Simulation summary

Q: What does r2SCAN+rVV10 give for a 4-atom Pt cluster adsorbed on Si(111) whose top Si atoms each carry one CH$_3$ (lowest form found, unreacted with the surface) (remark: this method missed its lab check; rests on an intact structure that is metastable against reacting with the surface)?
A: The formation energy per atom with respect to bulk metal is 2.85 eV, the binding energy per atom relative to free atoms (positive = bound) is 3.26 eV and the energy to split into supported clusters of 2 and 2 atoms is 3.52 eV.

Task: estimate the GGA-PBEsol result for Cu_5 cluster on the clean Ti-terminated TiN(111) surface (lowest form found, unreacted with the surface) (remark: the same calculation in r2SCAN+rVV10 missed its lab check; a larger cell may hold a lower, longer shape; the slab's magnetism may be an artefact).
Answer: formation energy per atom with respect to bulk metal -0.03 eV, binding energy per atom relative to free atoms (positive = bound) 4.11 eV and energy to split into supported clusters of 3 and 2 atoms 0.47 eV

Q: What does r2SCAN+rVV10 give for a supported Ta_4 cluster on bare m-HfO$_2$($\bar{1}$11) (lowest form found, unreacted with the surface) (remark: this method missed its lab check)?
A: The formation energy per atom with respect to bulk metal is 2.54 eV and the binding energy per atom relative to free atoms (positive = bound) is 5.76 eV.

Q: What does rev-vdW-DF2 give for Cu 3-mer on clean Ge(100) reconstructed p(2×2) with buckled dimers (lowest form found, unreacted with the surface) (remark: the same calculation in r2SCAN+rVV10 missed its lab check; may include a change of the surface itself; an atom lies within the surface)?
A: The formation energy per atom with respect to bulk metal is 0.60 eV and the binding energy per atom relative to free atoms (positive = bound) is 3.00 eV.

Task: estimate the GGA-PBEsol result for a supported Ru_4 cluster on bare m-ZrO$_2$($\bar{1}$11) (lowest form found, unreacted with the surface) (remark: the same calculation in r2SCAN+rVV10 missed its lab check).
Answer: formation energy per atom with respect to bulk metal 2.86 eV, binding energy per atom relative to free atoms (positive = bound) 4.90 eV and energy to split into supported clusters of 2 and 2 atoms 2.54 eV

Q: What does rev-vdW-DF2 give for an adsorbed tungsten cluster of 5 atoms on clean α-MoO$_3$(010) (lowest form found, unreacted with the surface) (remark: the same calculation in r2SCAN+rVV10 missed its lab check; may include a change of the surface itself; an atom lies within the surface; a much lower form may have been missed; rests on an intact structure that is metastable against reacting with the surface; the program warned about an electronic state)?
A: The formation energy per atom with respect to bulk metal is 1.44 eV, the binding energy per atom relative to free atoms (positive = bound) is 7.29 eV and the energy to split into supported clusters of 3 and 2 atoms is -0.59 eV.

Task: estimate the r2SCAN+rVV10 result for a 3-atom molybdenum cluster adsorbed on the hydrogen-passivated Si$_{0.5}$Ge$_{0.5}$(100)-(2×1) surface (one H on every dimer atom) (lowest form found, including any reaction with the surface) (remark: this method missed its lab check; an atom lies within the surface; it reacts with the surface, and a lower structure may well be missing).
Answer: formation energy per atom with respect to bulk metal 2.13 eV and binding energy per atom relative to free atoms (positive = bound) 3.86 eV

Task: estimate the rev-vdW-DF2 result for Cu cluster with 5 atoms on a free-standing MoS$_2$ single layer containing V_S at one in 16 top S sites (lowest form found, unreacted with the surface) (remark: the same calculation in r2SCAN+rVV10 missed its lab check).
Answer: formation energy per atom with respect to bulk metal 1.04 eV and binding energy per atom relative to free atoms (positive = bound) 2.56 eV